| formula | space group | case | theory | remark | result |
|---|---|---|---|---|---|
| In-Ga-Zn oxide (amorphous, 1:2:1 metal atomic ratio) | - | O atom (bonded to 2 Ga and 1 Zn; to 1 In, 2 Ga and 1 Zn without the defect; 2.85 Å from the defect) at interstitial H (charge +1; as a hydroxyl; nearest metals Ga at 2.3 Å, Ga at 2.4 Å, In at 2.8 Å, Ga at 2.9 Å and In at 3.0 Å) | r2SCAN | not checked against measurements; a learned potential made the glass; includes a lasting rearrangement of the glass; without the cell's charged background, about 0.2 eV higher per unit of positive charge; with the core hole its sign may differ | initial-state O 1s core-level binding energy shift relative to the O average in the defect-free film 0.11 eV; change in the atom's initial-state O 1s binding energy on introducing the defect -0.03 eV |
| In-Ga-Zn oxide (amorphous, 2:3:1 metal atomic ratio) | - | In atom (with a share of the trapped electrons; neighbours O at 2.13, 2.13, 2.18 and 2.54 Å; nearest metal Ga at 2.62 Å; 1.84 Å from the defect) at an O vacancy holding one H (charge -1; as H on metal; the missing O was bonded to 1 In and 2 Ga; nearest metals Ga at 1.7 Å, In at 1.8 Å, Ga at 2.1 Å, Ga at 3.0 Å and Ga at 3.5 Å) | HSE06 on r²SCAN geometries | such values missed their lab check, which had only other elements; a learned potential made the glass; the structure isn't a minimum in HSE06; metals trap two of the electrons, and in HSE06 such forms are almost never as stable as charge +1; includes a lasting rearrangement of the glass | C_Q (e²qQ/h) of ¹¹⁵In -388 MHz; EFG asymmetry parameter η 0.33 |
| RuAl | No. 221 | random distribution of Mg on the Ru sublattice, 6% of Ru sites, equivalent to 2.8 per 100 total lattice sites, no thermal vibrations, isotropic average | LDA + Kubo-Greenwood on PBEsol geometries | - | residual electrical resistivity 23.6 uOhm cm; ratio of residual resistivity ρ_0 to defect content 8.3 μΩ cm per % of sites |
| a-ZrO2/a-Al2O3 stack | - | Zr atom (bonded to 7 O at 2.08 to 2.23 Å; 2.2 Å from the defect's centre; 4.0 Å into the amorphous ZrO2 from the interface) at an O vacancy (charge +2; 4.1 Å into the amorphous ZrO2 from the interface) in a stack | PBEsol ΔSCF on HSE06 geometries | atoms' shifts narrowly missed their lab check; one small model of the interface; includes a wider rearrangement of the stack | Zr 3d binding energy shift with respect to the same atom without the defect 0.45 eV; initial-state term of ΔE_B(Zr 3d) relative to the same atom in the defect-free model 0.50 eV; final-state contribution to the Zr 3d core-level shift relative to the same atom without the defect -0.05 eV |
| free-standing wurtzite (P6_3mc) GaN(0001) slab with 7 cation layers | - | 2 × 2, OH⁻ and H⁺ adsorbed on the positive and negative faces respectively, 3 of each per cell, 1 Sc for Ga per 35 Å² cell in the middle layers | r²SCAN+rVV10 | not checked against measurements | average effective coordination number of Sc 4.0; mean Sc bond distance 2.043 Å; mean Bader charge q_B of scandium 1.88 e; average change in the vectors between bonded atoms far from any dopant 0.01 Å |
| substitutional oxygen defect (O_C) near the SiO2-on-SiC interface (4H polytype, (11-20) plane) | - | d = 2.5 Å into 4H-SiC from interface 1 | HISS | one site in one model; the same calculation in HSE06 missed its lab check | position of the +2/+1 charge transition level relative to the valence-band maximum of 4H-SiC 0.05 eV; position of the +1/0 charge transition level relative to the valence-band maximum of 4H-SiC 1.74 eV |
| added hydrogen atom in amorphous Ti42C17N41 | - | in one cell, at the most stable site, with nearby atoms C 1.10, N 2.11, N 2.48 Å away, without zero-point energy | r2SCAN | not checked against measurements; a learned potential made the glass | absorption energy per atom at the most stable site relative to H2 gas -0.54 eV |
| bare (110)-oriented RuO2 surface | - | ordered monolayer of the thiol C8H18S (R-SH → RS* + H*, R = octyl, H* on a surface anion), packing density 5.1 molecules/nm², 2 per supercell | BEEF-vdW on rev-vdW-DF2 geometries | not checked against measurements; r2SCAN+rVV10's magnetism here may be an artefact | work function Φ of the uncoated substrate 5.78 eV |
| V_O in amorphous In-W-Zn-O (In:W:Zn = 3:1:2 at. ratio) | - | mean over sites, Fermi level at the conduction band minimum, against ½O2 | HSE06 | a learned potential made the glass; not checked against measurements; single trapped electrons weren't searched, and may be lower in hybrids | energy required to form the defect in charge state +2 3.78 eV |
| CdS | P63mc | wurtzite structure, in tension along [0001], other stresses relaxed | r2SCAN | - | transverse strain along [2-1-10] at 1% tensile strain -0.3 %; transverse strain along [2-1-10] at 2.5% tensile strain -0.8 %; transverse strain along [2-1-10] at 5% tensile strain -1.5 %; transverse strain along [2-1-10] at 7.5% tensile strain -2.2 %; transverse strain along [2-1-10] at 10% tensile strain -2.9 %; transverse strain along [2-1-10] at 12.5% tensile strain -3.4 % |
| c-BN | - | Zn replacing B, spin magnetic moments of 1 and 0 μB in charge states 0 and -1, respectively | DD-r²SCAN | - | acceptor ionization energy (1-/0) 1.19 eV; (1-/0) acceptor level below the conduction band 5.49 eV |
| the gas-phase protolysis WO(CH3O)Cl3 + CH3OH → WO(CH3O)2Cl2 + HCl | - | - | r²SCAN-D4//ωB97X-D3(BJ) | the same calculation in ωB97M-V missed its lab check on transition metals' reaction enthalpies | ΔH_rxn at 298 K -29.8 kJ mol⁻¹ |
| slab model of the tetragonal HfO2 (001) surface (P42/nmc, free-standing, 6 cation layers) | - | 1 adsorbed NH3 per face per 25 Å² surface unit cell, indices based on a 3.6 × 3.6 × 5.2 Å unit cell | PBEsol on r²SCAN+rVV10 geometries | not checked against measurements; the film left that phase as it relaxed, and what it became depends on the search; the bare film is only metastable | energy of adsorption on the initially bare film, per NH3 (negative when energetically favoured) -1.689 eV |
| intermediate in the aqueous cleavage of the Si-Si bond of SiF3-SiH2SiH3 (a cluster model of silicon) by water | - | 3 further explicit waters, in pure water, associative path; at this point: adduct | ωB97M-V/SMD//B3LYP-D4 | - | WBI(Si–Si_leaving) 0.88; partial charge on the central Si from IAO population analysis 1.67 e; IAO atomic charge on the departing Si atom 0.09 e; Wiberg bond order of the new Si–O bond 0.66 |
| HfZrO4 | No. 7 | C replacing O next to Ga replacing Hf, polar orthorhombic phase, Hf and Zr in alternate (001) planes, charge +3, at a 3-fold site of O, C1 symmetry, local vibrational mode: the highest of 4 | r2SCAN | the structure may be metastable in r2SCAN | fractional contribution of the defect's carbon atom to the kinetic energy of the mode 0.76; modal KE fraction (O neighbour, 1.40 Å from defect C) 0.10; modal KE fraction (O neighbour, 1.43 Å from defect C) 0.07; modal KE fraction (O neighbour, 1.44 Å from defect C) 0.04 |
| an Al vacancy near the interface of pseudomorphic Al0.25Ga0.75N on GaN(0001) | - | 6.1 Å into the Al0.25Ga0.75N from interface 2, the N face, (000-1), of GaN against Al0.25Ga0.75N, at a site bonded to 4 N, Fermi level at the VBM of GaN, against fcc Al | HISS | one site in one model; not converged with the cell's size; a hybrid's energy for a metal is a doubtful reference; not checked against measurements | formation energy of the -3 charge state 16.39 eV |
| gaseous Al(allyl) | - | name: (allyl)aluminium | binary-encounter-Bethe (BEB) theory on G0W0 levels//ωB97X-D3(BJ) | not checked against measurements | 70 eV total electron ionisation (EI) cross-section 12.1 Å²; 100 eV total electron ionisation (EI) cross-section 11.3 Å²; 200 eV total electron ionisation (EI) cross-section 8.49 Å²; 500 eV total electron ionisation (EI) cross-section 4.78 Å²; 1000 eV total electron ionisation (EI) cross-section 2.85 Å² |
| In-Ga-Zn oxide (amorphous, 2:1:3 metal atomic ratio) | - | In atom (bonded to 4 O; to 5 O without the defect; 2.39 Å from the defect) at an O vacancy (charge +2; the missing O was bonded to 3 In and 1 Zn; nearest metals Zn at 2.1 Å, In at 2.2 Å, In at 2.4 Å, In at 2.6 Å and In at 3.5 Å) | LAK on r²SCAN geometries | such values missed their lab check, which had only other elements; a learned potential made the glass; includes a lasting rearrangement of the glass | C_Q (e²qQ/h) of ¹¹⁵In 210 MHz |
| gas-phase ligand exchange NbH3Cp2 + AlCl3 → NbH3CpCl + AlCpCl2 | - | - | ωB97X-D3(BJ) | - | ΔS_TS (298 K, 1 bar, singlet, step 1 of 2, vs. separated reactants) -170.5 J/(mol K); ZPE(TS) − ΣZPE(separated reactants) for step 1 of 2 on the singlet path 0.3 kJ mol⁻¹ |
| a-InGaZnO4 with OH coverage of 6.9 nm⁻² | - | O atom (in C3H7AlO; bonded to C and Al, and to Ga of the surface) of the adsorbed product of the step O-H* + O-AlMe(OiPr)* → (O)2Al(OiPr)* + CH4 (earlier: AlMe2(OiPr) monomer binds at O-H and loses Me as CH4), coverage = 0.86/nm2 | HSE06 ΔSCF on r²SCAN+rVV10 geometries | its lab check passed, but had no case like this; one small patch, and a learned potential made the glass; the surface is metastable, as it has a lower form; the product may have lower forms | O 1s core-level binding energy (CLBE, from the surface's pre-adsorption vacuum level, aligned to one measured peak) 536.98 eV; O 1s relative binding energy (substrate line set to zero) 2.45 eV |
| amorphous In-Ga oxide (In:Ga = 1:1) | - | O atom (bonded to 1 In and 2 Ga; 3.15 Å from the defect) at an O vacancy (charge +2; the missing O was bonded to 2 In and 1 Ga; nearest metals In at 2.1 Å, In at 2.7 Å, Ga at 3.0 Å, Ga at 3.0 Å and Ga at 3.2 Å) | LAK on r²SCAN geometries | such values missed their lab check; a learned potential made the glass; includes a lasting rearrangement of the glass | ¹⁷O quadrupolar coupling constant C_Q -4.58 MHz |
| In2O3(111) (bixbyite, hydroxylated, bridging OH: 3.4 nm⁻²) | - | Ga atom (in C2H6Ga; bonded to 2 C, and to 2 O of the surface) of the adsorbed product of the step O-H* + GaMe3 → O-GaMe2* + CH4, coverage = 0.56/nm2 | HSE06 ΔSCF on r²SCAN+rVV10 geometries | not checked against measurements; the product may have lower forms | Ga 2p3/2 core-level shift with respect to Ga bound to 3 C in gaseous Ga(CH3)3 -2.08 eV |
| In-Ga-Zn oxide (amorphous, 3:1:2 metal atomic ratio) | - | O atom (of those within 4 Å) whose 1s level changes most at an O vacancy (charge 0) | LAK with a full core hole on r²SCAN geometries | such values missed their lab check; a learned potential made the glass; some sites may ionize in a larger cell; some sites include a lasting rearrangement of the glass | onset energy E_onset of the O K absorption edge at 0.25 Mb (average of 24 site values, 1 eV broadening, calibrated against the measured ZnO peak) 531.53 eV; onset energy E_onset of the O K absorption edge at 0.25 Mb (smallest of 24 site values, 1 eV broadening, calibrated against the measured ZnO peak) 530.61 eV; upper end of the range of oxygen K-edge onsets across 24 sites (defined at 0.25 Mb, 1 eV spectral broadening, energy axis calibrated with the measured ZnO peak) 532.52 eV; 1σ(E_onset) for O K-edge absorption over 24 sites 0.50 eV; O K-edge absorption onset averaged over the 5 sites bonded to 3 In and 1 Zn (0.25 Mb threshold, 1 eV broadening, calibrated to the measured ZnO peak) 531.14 eV; arithmetic mean of the oxygen K-edge onsets of the 5 sites with bonds to 1 indium, 1 gallium and 2 zinc atoms (defined at 0.25 Mb, 1 eV spectral broadening, energy axis calibrated with the measured ZnO peak) 531.69 eV |
| bare Mo(110) surface | - | gain peak (mostly the symmetric stretch of H bonded to Mo and Si) in the infrared difference spectrum (after less before, reacting groups only, field normal to the surface, 20 cm-1 line width) of the step SiH2Cl2 → SiH2Cl* + Cl*, 1.1 nm² supercell | r²SCAN+rVV10 | such values missed their lab check in r2SCAN+rVV10; the product may have lower forms | harmonic vibrational wavenumber ν̃ 1547 1/cm |
| 3C-SiC | No. 216 | Ag replacing Si, 3C polytype, charge 0, spin 3/2, about Td symmetry, nucleus: Si with 4 C at 1.89 Å, 4.36 Å from the atom with the most spin, mean of 6 alike | HSE06 | the isotropic part lacks core polarization | ²⁹Si HFC A_xx (principal value of smallest magnitude) 0.27 MHz; ²⁹Si A-tensor principal component of second-largest magnitude 0.56 MHz; largest-magnitude principal value of the ²⁹Si hyperfine tensor 0.66 MHz |
| wurtzite CdSe (P63mc) with Br on 1.39% of the Se sites (2.4×10²⁰ cm⁻³) | - | periodic array of neutral dopants, at the undoped r2SCAN+rVV10 lattice | r2SCAN | not checked against measurements | average linear lattice strain if the cell were allowed to relax 0.141 %; relative change in lattice parameter c on relaxing the cell 0.184 %; linear strain transverse to c on releasing the cell constraint 0.120 %; (Δa/a)/N_dopant 5.78 Å³; calculated shift in band-gap energy when only the dopants' lattice strain is included -0.011 eV |
| the reactant complex of the gas-phase reaction Hf(CH3CH(CH3)O)4 + SiH3NHSiH3 → Hf(CH3CH(CH3)O)3(N(SiH3)2) + CH3CH(CH3)OH | - | singlet; second reactant: a molecular model of an imide bridge; surface modeled: silicon nitride | ωB97X-D3(BJ) | - | Hf–O distance (bond broken in the reaction) 1.98 Å; Mayer bond order (MBO) of the Hf–O bond cleaved during the reaction 0.95; H–N distance (bond broken in the reaction) 1.02 Å; Mayer bond order (MBO) of the H–N bond cleaved during the reaction 0.89; Hf–N separation for the bond created by the reaction 2.43 Å; Mayer bond order (MBO) of the Hf–N bond created during the reaction 0.29 |
| tetragonal (P42/nmc) ZrO2 with Ge on 6.25% of the cation sites and Ti on 6.25% of the cation sites | - | stress-free, one quasi-random Zr28Ge2Ti2O64 cell | PBEsol | not checked against measurements | pseudocubic short-axis length 5.037 Å; intermediate pseudo-cubic cell parameter 5.049 Å; longest pseudocubic axis 5.209 Å |
| low-cristobalite SiO2(101) covered with NH2 at an areal density of 4.9 nm⁻² | - | Al atom (in C4H10AlO; bonded to O and C, and to 2 N of the surface) of the adsorbed product of the step N-H* + AlMe2(OiPr) → N-AlMe(OiPr)* + CH4, coverage = 0.61/nm2 | r²SCAN on r²SCAN+rVV10 geometries | one of several forms of this termination; the surface is metastable, as it has a lower form; the product may have lower forms | atoms-in-molecules (AIM) charge on Al in the ground state 2.40 e; Bader charge on core-ionised Al, counting the hole's positive charge 2.68 e; increase in the adsorbate's Bader electron population with the core hole (an overestimate of the charge transfer) 0.32 |
| (10-10) surface of ruthenium carrying 1.1 F per nm² on the terrace | - | etch step *RuF3 + *F → RuF4(g) (the Ru is an adatom, and takes F from the terrace), surface unit cell of 0.92 nm² | r²SCAN+rVV10 | not checked against measurements; a higher saddle may lie on the way; r2SCAN+rVV10's magnetism here may be an artefact; the open-shell product is less sure | max_(i<j) (E_j − E_i) along the reaction path, including desorption 5.42 eV |
| SiO2/Si(001) (biaxial strain: 1.5%, compressive) | - | Si vacancy (charge 0; 2.1 Å into the Si from the interface; nearest its centre are Si at 1.3 Å, Si at 2.1 Å and Si at 2.2 Å) in a stack | PBEsol on HSE06 geometries | atoms' shifts narrowly missed their lab check; one small model of the interface | initial-state Si 2p binding energy shift due to the defect, for a single atom 3.3 Å from the defect centre 0.25 eV; initial-state Si 2p binding energy shift due to the defect, for a single atom 3.5 Å from the defect centre 0.17 eV; initial-state Si 2p binding energy shift due to the defect, for a single atom 3.6 Å from the defect centre 0.15 eV; initial-state Si 2p binding energy shift due to the defect, for a single atom 3.7 Å from the defect centre -0.18 eV; initial-state Si 2p binding energy shift due to the defect, for a single atom 3.8 Å from the defect centre -0.11 eV; defect-induced initial-state Si 2p binding-energy shift for one atom 3.9 Å from the defect center (lower-valued of 2 site types at that distance) -0.09 eV |
| amorphous gallium-zinc oxide (1:2 Ga:Zn) | - | O atom (of those within 4 Å) whose 1s level changes most at an O vacancy (charge +2) | HSE06 ΔSCF on r²SCAN geometries | not checked against measurements; a learned potential made the glass; without the cell's charged background, about 0.2 eV higher per unit of positive charge; most sites include a lasting rearrangement of the glass | average O 1s binding energy of the 10 sites bonded to 1 Ga and 3 Zn minus the average for O in the defect-free film 0.30 eV |